First-principles data

elementary step Mo((CH<sub>3</sub>)<sub>3</sub>CN)2(N(CH<sub>3</sub>)<sub>2</sub>)2(ads) → Mo((CH<sub>3</sub>)<sub>3</sub>CN)2(CH<sub>3</sub>NCH<sub>2</sub>)(N(CH<sub>3</sub>)<sub>2</sub>)(ads) + H(ads) on CO-precovered Mo(110) (9.1 CO nm⁻²), slab area 1.75 × 10⁻¹⁴ cm² per cell by RPBE//rev-vdW-DF2 (remark: the reactant is unbound in this method, so this means little) → activation barrier from the adsorbed reactant 0.33 eV
AlH<sub>2</sub>–N(CH<sub>3</sub>)<sub>2</sub> bond cleavage in adsorbed AlH<sub>2</sub>(N(CH<sub>3</sub>)<sub>2</sub>), leaving AlH<sub>2</sub>* and N(CH<sub>3</sub>)<sub>2</sub>*, on the Al/Ru-terminated (110) surface of RuAl by RPBE//rev-vdW-DF2 → activation barrier from the adsorbed reactant 1.63 eV, energy of the transition state relative to the gas-phase reactant -1.53 eV
decomposition step of surface-bound cyclic CH(O)CHCHCHCH to cyclic CCHCH(O)CHCH plus adsorbed H on Ir(100) by optB88-vdW//rev-vdW-DF2 (remark: the same calculation in rev-vdW-DF2 missed its lab check) → activation barrier from the adsorbed reactant 0.99 eV
elementary step SiH<sub>2</sub>I<sub>2</sub>* → SiHI<sub>2</sub>* + H* on NiSi(111) (Ni/Si termination, CO precoverage 8.6 nm⁻²), slab area 1.16 × 10⁻¹⁴ cm² per cell by rev-vdW-DF2 (remark: this method missed its lab check on clean surfaces' barriers; the surface itself rearranges; it may split as it lands; the layer rearranges into a higher form than its reference, and a lower one may exist; the barrier may be too low, as DFT didn't follow the whole path) → activation barrier from the adsorbed reactant 1.89 eV
the reaction CH3CH(CH3)OH* → CH3CH(CH3)O* + H* on Ru(0001) precovered with 11.8 F per nm², 1.02 nm² cell by r2SCAN+rVV10//rev-vdW-DF2 (remark: the same calculation in rev-vdW-DF2 missed its lab check on clean surfaces' barriers) → activation barrier from the adsorbed reactant 2.24 eV, energy of the transition state relative to the gas-phase reactant 0.57 eV, energy of the transition state less that on the clean surface, both relative to the gas 0.92 eV
ZrBr* to Zr* + Br* step over Al-terminated D023 ZrAl<sub>3</sub>(110) by r2SCAN+rVV10//rev-vdW-DF2 (remark: the same calculation in rev-vdW-DF2 missed its lab check) → activation barrier from the adsorbed reactant 1.23 eV
scission of SiH<sub>3</sub>N(CH<sub>3</sub>)<sub>2</sub>* into N(CH<sub>3</sub>)<sub>2</sub>* and SiH<sub>3</sub>* on Si-terminated MoSi<sub>2</sub> (112) in its tetragonal form, precovered with 5.6 I atoms per nm², slab area 1.24 × 10⁻¹⁴ cm² per cell by r2SCAN+rVV10//rev-vdW-DF2 (remark: the same calculation in rev-vdW-DF2 missed its lab check on clean surfaces' barriers; the surface itself rearranges; the layer rearranges into a higher form than its reference, and a lower one may exist; the search may have missed a lower arrangement of the layer) → activation barrier from the adsorbed reactant 1.38 eV, energy of the transition state relative to the gas-phase reactant 0.81 eV, energy of the transition state less that on the clean surface, both relative to the gas 1.69 eV
reaction Al(CH3)3* → Al(CH3)2* + CH3* on Al-terminated θ-CuAl2(001) precovered with 1.1 iPr-amd per nm², 1.83 nm² cell, iPr-amd: N,N'-diisopropylacetamidinate by optB88-vdW//rev-vdW-DF2 (remark: the same calculation in rev-vdW-DF2 missed its lab check on clean surfaces' barriers) → activation barrier from the adsorbed reactant 0.38 eV, reverse activation barrier from the separately adsorbed products 0.48 eV, energy of the transition state relative to the gas-phase reactant -0.72 eV